First-principles data

[RPBE on rescaled r2SCAN geometries] AlIr in Pm-3m, interstitial nitrogen (Nᵢ), P_NH₃ = P_H₂ = 1 bar, solid solution only, compounds not considered (remark: not checked against measurements; the real crystal is probably full of vacancies, unlike this ideal one): log10 of the solubility in N atoms per host atom (100 °C) = -50.2, log10 of the solubility in N atoms per host atom (400 °C) = -26.9, log10 of the solubility in N atoms per host atom (800 °C) = -15.9
[RPBE on rescaled r2SCAN geometries] RhAl in Pm-3m, interstitial N, under 1 bar each of NH3 and H2, if no compound forms (remark: not checked against measurements): log10 of the solubility in N atoms per host atom (100 °C) = -46.5, log10 of the solubility in N atoms per host atom (400 °C) = -25.0, log10 of the solubility in N atoms per host atom (800 °C) = -14.8
[RPBE on rescaled r2SCAN geometries] IrSi in Pnma, interstitial N, under 1 bar each of NH3 and H2, if no compound forms (remark: not checked against measurements): log10 of the solubility in N atoms per host atom (100 °C) = -34.8, log10 of the solubility in N atoms per host atom (400 °C) = -19.0, log10 of the solubility in N atoms per host atom (800 °C) = -11.4
[r2SCAN+rVV10 on rescaled r2SCAN geometries] Ti (titanium) in P6₃/mmc, interstitial nitrogen (Nᵢ), P_NH₃ = P_H₂ = 1 bar, solid solution only, compounds not considered (remark: the same calculation in r2SCAN missed its lab check on heats of solution; beyond the dilute limit, so only a formal value): log10 of the solubility in N atoms per host atom (100 °C) = 51.2, log10 of the solubility in N atoms per host atom (400 °C) = 28.9, log10 of the solubility in N atoms per host atom (800 °C) = 18.8